DFT results

monoclinic IrNi5 (Cm, monoclinic) / DFT (r2SCAN) / average Bader charge of Ni 0.09 e / average Bader charge of Ir -0.44 e